Computed values

PBEsol (partly with r2SCAN force constants) + T-matrix and Boltzmann transport gives the point defect Er(Si) in 4H-carborundum [P63mc] (4H polytype, quasi-cubic (k) Si site, charge -1, no free-carrier scattering, 1e20 defects/cm³, averaged over directions) (remark: the same calculation in r2SCAN missed its lab check on dopants that give free carriers; the defect's scattering is probably a little low; from a small supercell, whose images affect the defect strongly) a lattice thermal conductivity at room temperature with a boundary scattering length of 20 nm of 25.0 W/m-K, a lattice thermal conductivity at room temperature with a boundary scattering length of 100 nm of 52.5 W/m-K and a lattice thermal conductivity at room temperature with a boundary scattering length of 1000 nm of 79.0 W/m-K.